α-GeTe in R3m, No. 160, interstitial nitrogen by r²SCAN+rVV10 → nearest-neighbour distance d<sub>NN</sub> of N (neighbour: Ge), charge -1 1.92 Å, nearest-neighbour distance d<sub>NN</sub> of N (neighbour: Ge), charge -3 1.97 Å
α-Ge, interstitial nitrogen by DFT (r2SCAN) → nearest-neighbour distance d<sub>NN</sub> of N (neighbour: Ge), charge -1 1.80 Å